Simulation summary

SnCuNi₂ [Ama2] was studied in PET-OMat-S (machine-learned potential), where its Voigt–Reuss–Hill shear modulus equals 51.09 GPa, its E_VRH equals 137.4 GPa, its νH equals 0.345, its aggregate compressional wave velocity VP equals 4.807 km/s, its isotropic aggregate VS equals 2.340 km/s and its elastic Debye temperature θD equals 330.1 K.
An Al-for-Ga substitution (Al_Ga) in Ga₂Cd [P3̄m1] (1/18 substitution) was studied in GGA-PBE, where its a-axis length equals 3.174 Å, its lattice parameter c equals 6.982 Å, its avg. dopant–NN distance (12 neighbors) equals 2.999 Å and its change in cell volume per atom equals -0.175 %.